Simulation summary

Crystal & Space group & Functional & Lowest optical phonon frequency at Γ (imaginary shown as negative) [cm^-1] \\
\hline
Al$_2$AsIn$_2$Sb$_3$ & Pmm2, no. 25 & PET-OMAD-S (machine-learned potential) & 40.15 \\
CaNiGe (calcium nickel germanide) & P4/nmm, no. 129 & WC & 75.23 \\